Within SevenNet-0 (machine-learned potential), Ba2Mg2Ga [#15] is found to have a volume of 35.3 Å³ per atom.
Within r²SCAN, Zr5Ni2Pt [#115] is found to have a mean density of states in a window of roughly ±0.4 eV centred on E_F of 0.839 states/eV per atom.
Within SOGGA, Pb on the Ti site (Pb_Ti) in Ti2Cl3I3 [#38] (substituted fraction x = 1/8) (remark: doubtful: the moment doesn't fit the electron count, so bands are partly filled on this k-mesh) is found to have a total spin magnetic moment of the cell of 2.499 μB and a maximum site-projected spin moment of 0.687 μB.
Within r²SCAN, FeCoPd2 [I4/mmm] is found to have a magnetic moment of 1.45 μ_B/atom.
A neutral vacant H site (Va_H) in CsNa2H2F [#71] (30 atoms per supercell) was studied in r²SCAN, where its total spin magnetic moment of the cell equals 1 μB and its maximum site-projected spin moment equals 0.020 μB.
Within PET-OMat-S (machine-learned potential), a neutral In-on-As antisite (site 3 of 8) in In5Al3As8 [Pm] (32-atom cell, from the pure elements) is found to have a defect formation energy of 2.29 eV.
Within MACE-MPA-0 (machine-learned potential), neutral antisite Ge on the Ca sublattice (Ge_Ca) (8-fold site) in Ca4Ag3Ge [#166] (pure-element reservoirs, 32-atom supercell) is found to have a defect formation energy of 1.28 eV.
Within DFT-LDA, Nb6PtAg [#200] is found to have a mean density of states in a window of roughly ±0.4 eV centred on E_F of 1.075 states/eV per atom.
P on the C site (P_C) (next to 6 Nb) in Nb3WAl2C2 [#156] (substituted fraction x = 1/8) was studied in rev-vdW-DF2, where its mean density of states in a window of roughly ±0.4 eV centred on E_F equals 0.416 states/eV per atom.
Within PET-MAD-S 1.6 (machine-learned potential), Y2Ga6As3N5 [#38] is found to have a G_H of 56.46 GPa, a polycrystalline Young's modulus (Hill) of 145.3 GPa, a maximum zone-centre phonon frequency ω_max of the modelled cell of 656.0 cm-1, a ν_VRH of 0.287, a longitudinal sound speed in the polycrystalline material of 5.772 km s⁻¹ and a shear sound speed (polycrystalline) of 3.156 km s⁻¹.
A 2D sheet of LiC12 [#191] (2L) was studied in r2SCAN+D3(BJ), where its average nearest-neighbour interatomic distance equals 1.495 angstrom, its vertical distance between the top and bottom atoms equals 10.67 angstrom and its average interlayer spacing equals 6.967 angstrom.
Within PET-OMat-S (machine-learned potential), vanadium on the Zr site (site 1 of 2) in Zr2InAl [#119] (substituted fraction x = 1/18) is found to have an energy of substitution of 1.14 eV.
Within HSE, the MgY2F8 (110) surface [#12] (11.0 Å slab) is found to have a computed bandgap of 8.24 eV.
F on the O site (F_O) (5-fold site) in Mg6FeO8 [#225] (substituted fraction x = 1/16) was studied in r²SCAN, where its mean density of states in a window of roughly ±0.4 eV centred on E_F equals 0.097 states/eV per atom, its spin polarisation in the vicinity of the Fermi level equals 94.08 %, its total spin magnetic moment of the cell equals 9 μB and its maximum site-projected spin moment equals 3.743 μB.
Within HSE, PdCoNiSn4 [#1] is found to have a computed bandgap of 0.00 eV.
Within GGA-PBEsol, a neutral Au vacancy in Ni2AuGa [P4/mmm] (32-atom cell, from the pure elements) is found to have a defect formation energy of 1.75 eV.
Na on the Ta site (Na_Ta) (3-fold site) in Ta4AlC3 [#194] (dopant: Na, 12.5%) was studied in HSE, where its mean density of states in a window of roughly ±0.4 eV centred on E_F equals 0.253 states/eV per atom.
ZrVSe4 [#10] was studied in rVV10, where its mean density of states in a window of roughly ±0.4 eV centred on E_F equals 0.558 states/eV per atom, its spin polarisation in the vicinity of the Fermi level equals 68.74 % and its maximum site-projected spin moment equals 1.259 μB.
the TaW (110) surface [#227] (9.1 Å slab) was studied in DFT-LDA, where its WF equals 4.56 eV.
Within r2SCAN+D3(BJ)+SOC, Ti2GeSi3 [#25] is found to have a mean density of states in a window of roughly ±0.2 eV centred on E_F of 0.421 states/eV per atom.
Within MACE-MPA-0 (machine-learned potential), Rb2TeSeS4 [#1] is found to have a heat of formation of -0.49 eV/atom.
Within DFT-LDA, P substituting for Ge (site 2 of 7) in SnGe11 [R3] (1 in 44) is found to have a mean density of states in a window of roughly ±0.4 eV centred on E_F of 0.155 states/eV per atom.
Within PET-OMat-S+D3(BJ) (machine-learned potential), Pb on the In site (Pb_In) in LiZrPdIn [#216] (substituted fraction x = 1/8) is found to have an energy of substitution of 0.57 eV.
Al2SeSTe [#9] was studied in GGA-PBEsol, where its volume equals 26.3 Å³ per atom.